Calculations on hexagonal AlZnY (P6$_3$/mmc) (-3.6% biaxial strain parallel to (0001)) with GGA-PBEsol yield an E$_{strained}$ − E$_{unstrained}$ of 28.20 meV per atom and an average in-plane stress (tensile positive) of -6.590 GPa. Calculations on hexagonal Al$_2$BaO$_4$ (P6$_3$22) (-2.4% biaxial strain parallel to (0001)) with optPBE-vdW yield an E$_{strained}$ − E$_{unstrained}$ of 10.89 meV per atom and an average in-plane stress (tensile positive) of -4.676 GPa. Calculations on monoclinic C$_6$H$_9$N$_3$S$_2$ (P2$_1$) (+1.2% biaxial strain parallel to (001)) with r2SCAN+D3(BJ) yield an E$_{strained}$ − E$_{unstrained}$ of 0.216 meV per atom and an average in-plane stress (tensile positive) of 0.203 GPa. With MACE-MPA-0 (machine-learned potential), we obtain for monoclinic ordered AlP$_{0.25}$As$_{0.25}$Sb$_{0.5}$ (Cm) (uniaxial [001] strain of -3%) an E$_{strained}$ − E$_{unstrained}$ of 5.837 meV per atom and a uniaxial stress (+ tensile, − compressive) of -2.419 GPa. With AM05, we obtain for trigonal Ga$_5$InAsSb$_5$ (P3m1) (uniaxial [0001] strain of -1.2%) an E$_{strained}$ − E$_{unstrained}$ of 1.100 meV per atom and a uniaxial stress (+ tensile, − compressive) of -0.946 GPa. Calculations on HfFeAl5 (P4/mmm) (-3.6% biaxial strain in the (110) plane, other dimensions held) with r²SCAN (remark: doubtful) yield an E$_{strained}$ − E$_{unstrained}$ of 42.95 meV per atom. With PET-OMat-S (machine-learned potential), we obtain for rhombohedral Re$_2$Ba$_6$N$_6$O (R$\bar{3}$) (-1.6% biaxial strain parallel to (0001)) an E$_{strained}$ − E$_{unstrained}$ of 4.703 meV per atom and an average in-plane stress (tensile positive) of -2.159 GPa. Calculations on monoclinic C$_4$H$_9$N (P2$_1$/c) (sheared by +2.25% between the [100] and [010] axes) with r2SCAN+D3(BJ) yield an E$_{strained}$ − E$_{unstrained}$ of 0.112 meV per atom and a τ of 0.131 GPa. Calculations on Sc4BiSe3 (Pmmm) (-1.2% uniaxial strain along [010]) with PET-OMat-S (machine-learned potential) yield an E$_{strained}$ − E$_{unstrained}$ of 1.649 meV per atom and a uniaxial stress (+ tensile, − compressive) of -1.999 GPa. With r2SCAN+D3(BJ), we obtain for rhombohedral SnLa$_2$Br$_2$ (R$\bar{3}$m) (under biaxial strain of +2% in the (0001) plane, other dimensions fixed) an E$_{strained}$ − E$_{unstrained}$ of 6.801 meV per atom and an average in-plane stress (tensile positive) of 1.461 GPa. Calculations on tetragonal ordered Sr$_{0.5}$Ca$_{0.5}$F$_2$ (P4/mmm) (-1% biaxial strain parallel to (001)) with GGA-PBEsol yield an E$_{strained}$ − E$_{unstrained}$ of 1.409 meV per atom and an average in-plane stress (tensile positive) of -1.613 GPa. With MEAM (force field), we obtain for VPd2 (Immm) (-1% biaxial strain in the (010) plane) an E$_{strained}$ − E$_{unstrained}$ of 1.565 meV per atom and an average in-plane stress (tensile positive) of -1.778 GPa. With vdW-DF-cx, we obtain for rhombohedral CdCN$_2$ (R$\bar{3}$m) (-2.4% biaxial strain parallel to (0001)) an E$_{strained}$ − E$_{unstrained}$ of 6.466 meV per atom and an average in-plane stress (tensile positive) of -3.327 GPa. With PET-OMat-S (machine-learned potential), we obtain for epsilon-TiO (+1.5% biaxial strain parallel to (0001)) an E$_{strained}$ − E$_{unstrained}$ of 6.454 meV per atom and an average in-plane stress (tensile positive) of 6.320 GPa. With MACE-MPA-0 (machine-learned potential), we obtain for rhombohedral NiCaF$_6$ (R$\bar{3}$) (+3.6% biaxial strain parallel to (11$\bar{2}$0)) an E$_{strained}$ − E$_{unstrained}$ of 5.109 meV per atom and an average in-plane stress (tensile positive) of 1.536 GPa. With r2SCAN+D3(BJ), we obtain for orthorhombic CaLiCl$_3$ (Cmc2$_1$) (sheared by +1.12% between the [001] and [010] axes) an E$_{strained}$ − E$_{unstrained}$ of 0.179 meV per atom and a τ of 0.180 GPa. With MACE-MPA-0+D3(BJ) (machine-learned potential), we obtain for monoclinic C$_6$H$_6$N$_2$O$_4$S (Cc) (sheared by +0.75% between the [001] and [010] axes) (remark: doubtful: it relaxed to a cell whose proportions differ from the given one's by over 8%) an E$_{strained}$ − E$_{unstrained}$ of 0.011 meV per atom and a τ of 0.033 GPa. Calculations on rhombohedral InNaO$_2$ (R$\bar{3}$m) (uniaxial [1$\bar{1}$00] strain of -0.8%) with SevenNet-l3i5 (machine-learned potential) yield an E$_{strained}$ − E$_{unstrained}$ of 0.429 meV per atom and a uniaxial stress (+ tensile, − compressive) of -1.331 GPa. With PET-OMAD-S (machine-learned potential), we obtain for tetragonal PtF$_4$ (I4$_1$md) (uniaxial [110] strain of +1.5%) an E$_{strained}$ − E$_{unstrained}$ of -0.299 meV per atom and a uniaxial stress (+ tensile, − compressive) of 0.368 GPa. Calculations on LaIrPd (Imma) (+3% biaxial strain in the (001) plane) with CHGNet 0.3.0 (machine-learned potential) yield an E$_{strained}$ − E$_{unstrained}$ of 9.610 meV per atom and an average in-plane stress (tensile positive) of 2.460 GPa. Calculations on chalcopyrite SnCdP$_2$ (+3% biaxial strain parallel to (001)) with r²SCAN yield an E$_{strained}$ − E$_{unstrained}$ of 10.91 meV per atom and an average in-plane stress (tensile positive) of 2.266 GPa. With GGA-PBEsol, we obtain for tetragonal Zn$_4$RbAs$_3$ (P4/mmm) (-0.5% biaxial strain parallel to (001)) an E$_{strained}$ − E$_{unstrained}$ of 0.414 meV per atom and an average in-plane stress (tensile positive) of -0.489 GPa. With spline MEAM (force field), we obtain for body-centered cubic Mo ([001] axis strained by +2.4%, remaining dimensions unchanged) an E$_{strained}$ − E$_{unstrained}$ of 11.64 meV per atom and a uniaxial stress (+ tensile, − compressive) of 9.609 GPa. With MACE-MPA-0 (machine-learned potential), we obtain for tetragonal ordered Ta$_{1.5}$Nb$_{0.5}$Mo (I4/mmm) (+1% biaxial strain parallel to (001)) an E$_{strained}$ − E$_{unstrained}$ of 4.342 meV per atom and an average in-plane stress (tensile positive) of 3.950 GPa.